DFT results

Task: estimate the LDA result for the (0001) surface of Mo2 Ta5 (space group R-3m) (13.0 Å thick film).
Answer: DOS near E<sub>F</sub> (about ±0.2 eV) 1.162 states/eV per atom

Task: estimate the HSE06 result for a neutral Se-on-S antisite (site 1 of 5) in Mo3S5Se (space group P3m1) (36-atom cell, from the pure elements) (remark: doubtful: it includes the strain energy of another functional's geometry).
Answer: formation enthalpy 0.3 eV

Q: What does HISS+SOC give for the (11-20) surface of Ag1 Ba1 Zn2 (space group R-3m) (6.7 Å thick film)?
A: The WF is 3.0 eV.

Task: estimate the LDA result for a substitutional Te impurity at the Se site (Te<sub>Se</sub>) (site 3 of 4) in ordered Sn<sub>0.5</sub>Ge<sub>0.5</sub>Se<sub>2</sub> (space group P1) (site fraction 1/24).
Answer: computed width of the largest electronic gap close to E<sub>F</sub> 0.970 eV and computed HOMO-LUMO energy gap ΔE<sub>HL</sub> 0.970 eV

Q: What does HSE06+D3(BJ) give for a neutral vacant O site (Va<sub>O</sub>) in Ba1 H4 O4 P2 (space group Ccce) (44 atoms per supercell, pure elements as reference) (remark: doubtful: it includes the strain energy of another functional's geometry)?
A: The formation enthalpy is 4.4 eV.

Task: estimate the WC result for Ag2 Al1 Br6 Cl2 Ga1 (space group P1).
Answer: electron effective mass m* 0.54 m_e

Q: What does PBEsol give for a substitutional N impurity at the O site (N<sub>O</sub>) in UO<sub>2</sub> (uranous oxide) (space group Fm-3m) (site fraction 1/16)?
A: The total spin moment m<sub>s</sub> of the cell is 15 Bohr magnetons and the largest atomic spin magnetic moment is 1.562 Bohr magnetons.

Task: estimate the AM05 result for BaSr3O8 (space group Pmm2).
Answer: directionally averaged hole effective mass (harmonic mean) 2.135 m_e

Q: What does r²SCAN give for the (110) surface of Y2CoAl (space group P4/mmm) (4.8 Å film)?
A: The WF is 3.1 eV.

Q: What does r2SCAN+D3(BJ) give for a substitutional Li impurity at the Sn site (Li<sub>Sn</sub>) in Nb2 S8 Sn1 Ti1 (space group C2) (site fraction 1/4)?
A: The cell length a is 11.49 angstrom, the unit-cell edge length b is 7.070 angstrom, the c lattice constant is 6.068 angstrom, the mean dopant-site bond length (CN = 6) is 2.562 angstrom and the relative change in mean atomic volume is -0.631 %.

Task: estimate the r²SCAN result for In2 La3 Mg3 Pd1 (space group P-62m).
Answer: DOS near E<sub>F</sub> (about ±0.2 eV) 0.840 states/eV per atom

Q: What does rev-vdW-DF2 give for a substitutional Sb impurity at the Te site (Sb<sub>Te</sub>) (site 2 of 2) in ordered GeSe<sub>0.25</sub>Te<sub>0.75</sub> (space group Cm) (site fraction 1/9)?
A: The computed HOMO-LUMO energy gap ΔE<sub>HL</sub> is 0.000 eV.

Task: estimate the SOGGA result for a substitutional Sb impurity at the Te site (Sb<sub>Te</sub>) (site 3 of 3) in Cd4 Se2 Te3 Zn1 (space group C2) (site fraction 1/9) (remark: doubtful: it includes the strain energy of another functional's geometry).
Answer: ΔE<sub>sub</sub> 1.6 eV

Q: What does HSE06@PBE give for the (100) surface of PbFCl-type BaFI (11.5 Å thick film)?
A: The computed E<sub>g</sub>^dir is 4.514 eV.

Q: What does PBEsol give for a substitutional Sc impurity at the vanadium site (Sc<sub>V</sub>) in tetragonal lanthanum orthovanadate (site fraction 1/6)?
A: The cell length a is 7.435 angstrom, the c lattice constant is 6.601 angstrom, the mean dopant-site bond length (CN = 4) is 1.944 angstrom and the relative change in mean atomic volume is 1.837 %.

Task: estimate the SG4 result for a two-dimensional crystal of Re1 S4 Se2 W2 (space group Cm) (1L).
Answer: DOS near E<sub>F</sub> (about ±0.2 eV) 0.597 states/eV per atom